Computed values

WC predicts that Cs2K2TeSe (Imma) (remark: doubtful: it includes the strain energy of another functional's geometry) has a CsKSe–CsKTe mixing energy (P4/nmm endmembers as reference) of 8.526 meV/atom.